## GeSi2N4 (R3m), C substituting for N (site 4 of 4), 1 in 16
PBE+D3 results
remark: doubtful
M<sub>tot</sub> per cell: 0.376 μB
largest atomic spin magnetic moment: 0.117 μB

## B2 MgRh, (110)-oriented surface, thickness t = 4.4 Å
PBE results
surface energy: 1.5 J/m^2

## BiSb<sub>3</sub>SeTe<sub>5</sub> (No. 8), neutral Sb-on-Te antisite defect (Sb<sub>Te</sub>) (site 3 of 5), 30-atom supercell
PBE+D4 results
theoretical widest band gap in the vicinity of the Fermi level: 0.403 eV
theoretical energy of the lowest unoccupied state relative to the highest occupied state: 0.000 eV

## Ga<sub>3</sub>InSe<sub>4</sub> (No. 11), free-standing 2D crystal, 2 ML
r²SCAN+D4 results
ionization potential: 5.8 eV

## MoNbSe<sub>8</sub>W<sub>2</sub> (No. 156), In dopant on a W site (In<sub>W</sub>) (site 2 of 2), sublattice concentration 1/8
PET-MAD-S 1.6 (machine-learned potential) results
remark: doubtful: it includes the strain energy of another functional's geometry
energy of substitution: 3.0 eV

## zinc-blende CdSe (F-43m), neutral Se vacancy, 32-atom cell
PBE results
average displacement of first-nearest-neighbor atoms away from the defect site: -0.131 Å
max. displacement of host atoms: 0.766 Å

## chalcopyrite BeSiAs2 (I-42d), Se substituting for As, 1 in 16
HSE06 results
theoretical energy of the lowest unoccupied state relative to the highest occupied state: 0.000 eV

## Sc2CN (P4/mmm), (110) surface, 4.6 Å film
PBE results
density of electronic states g(E) within roughly 0.2 eV on either side of the Fermi level: 0.572 states/eV per atom